DFT results

We ran r2SCAN on LiSiB [P6₃mc, No. 186] and found that its magnetization M is 0.00 μ_B/atom. When MgNi₄Cd [F4̄3m, No. 216] is calculated with PBEsol, the magnetization M is 0.00 μ_B/atom. When Sc₂ZrAs₂Se₂ [P2₁/c, No. 14] is calculated with r2SCAN+rVV10, the magnetization M is 0.00 μ_B/atom. We ran HSE06 on RbMnCl₄ [R3̄, No. 148] and found that its magnetization M is 0.67 μ_B/atom.